DFT results

When AlZn$_3$Pt$_4$ in I4/mmm is calculated with r2SCAN, the line resistivity at 8 nm linewidth and 300 K (square cross-section, r2SCAN) is 10.9 uOhm cm.